DFT results

Q: What does DFT-r2SCAN give for monoclinic Pd₂Ag₄Au₃ (space group C2/m)?
A: The Ag–Ag nearest-neighbor distance is 2.85 Å and the first-neighbor distance r(Pd–Au) is 2.85 Å.

Q: What does r2SCAN+U give for Ba2MnSi2O7 (space group C2/c)?
A: The first-neighbor distance r(Si–O) is 1.61 Å, the first-neighbor distance r(Mn–O) is 2.03 Å and the first-neighbor distance r(Ba–O) is 2.72 Å.

Task: estimate the DFT-r2SCAN result for triclinic U₄RuPt (space group P1).
Answer: U–U nearest-neighbor distance 2.56 Å, first-neighbor distance r(U–Ru) 2.70 Å and first-neighbor distance r(Ru–Pt) 2.81 Å

Q: What does DFT-r2SCAN give for hexagonal ScNi₆Si₄ (space group P-6m2)?
A: The first-neighbor distance r(Ni–Si) is 2.24 Å and the first-neighbor distance r(Sc–Si) is 2.82 Å.

Q: What does DFT-r2SCAN give for LaNiSiN (space group P4/nmm)?
A: The first-neighbor distance r(Si–N) is 1.77 Å, the first-neighbor distance r(Ni–Si) is 2.28 Å and the first-neighbor distance r(La–N) is 2.49 Å.

Q: What does DFT-r2SCAN give for monoclinic TbDy₂YN₄ (space group P2/m)?
A: The first-neighbor distance r(Dy–N) is 2.44 Å, the first-neighbor distance r(Y–N) is 2.45 Å and the first-neighbor distance r(Tb–N) is 2.46 Å.

Q: What does r2SCAN+rVV10 give for PtBr2Cl2 (space group Cmmm)?
A: The first-neighbor distance r(Pt–Cl) is 2.33 Å and the first-neighbor distance r(Pt–Br) is 2.49 Å.

Task: estimate the DFT-r2SCAN result for triclinic Ca₂La₂MgTi₃O₁₂ (space group P1).
Answer: first-neighbor distance r(Ti–O) 1.90 Å, first-neighbor distance r(Mg–O) 2.03 Å, first-neighbor distance r(Ca–O) 2.34 Å and first-neighbor distance r(La–O) 2.37 Å

Q: What does DFT-r2SCAN give for Rb2TbHoO4 (space group P2/m)?
A: The first-neighbor distance r(Ho–O) is 2.30 Å, the first-neighbor distance r(Tb–O) is 2.32 Å and the first-neighbor distance r(Rb–O) is 2.90 Å.

Task: estimate the DFT-r2SCAN result for cubic Ba₃Pd₆Al₂ (space group Im-3m).
Answer: first-neighbor distance r(Pd–Al) 2.67 Å and first-neighbor distance r(Ba–Pd) 3.18 Å

Task: estimate the DFT-r2SCAN result for trigonal Sr₂CuZnO₂Se₂ (space group P3m1).
Answer: first-neighbor distance r(Cu–O) 1.89 Å, first-neighbor distance r(Zn–O) 1.89 Å, first-neighbor distance r(Sr–O) 2.40 Å, first-neighbor distance r(Cu–Se) 2.44 Å and first-neighbor distance r(Zn–Se) 2.49 Å

Q: What does DFT-r2SCAN give for monoclinic Rb₃Pr₂NdO₆ (space group C2/m)?
A: The first-neighbor distance r(Nd–O) is 2.42 Å, the first-neighbor distance r(Pr–O) is 2.45 Å and the first-neighbor distance r(Rb–O) is 2.96 Å.

Task: estimate the DFT-r2SCAN result for ScGaAl6 (space group Cmmm).
Answer: Al–Al nearest-neighbor distance 2.57 Å, first-neighbor distance r(Ga–Al) 2.69 Å and first-neighbor distance r(Sc–Al) 2.81 Å

Task: estimate the DFT-r2SCAN result for orthorhombic Ag₂Ga₁₀Sn (space group Fmmm).
Answer: Ga–Ga nearest-neighbor distance 2.54 Å, Ag–Ag nearest-neighbor distance 2.67 Å and first-neighbor distance r(Ag–Sn) 3.22 Å

Q: What does r2SCAN+rVV10 give for orthorhombic Rb₂BeHfSe₄ (space group Fddd)?
A: The first-neighbor distance r(Be–Se) is 2.30 Å, the first-neighbor distance r(Hf–Se) is 2.48 Å and the first-neighbor distance r(Rb–Se) is 3.51 Å.

Task: estimate the DFT-r2SCAN result for monoclinic Mn₂RhS₄ (space group C2/m).
Answer: first-neighbor distance r(Mn–S) 2.36 Å and first-neighbor distance r(Rh–S) 2.39 Å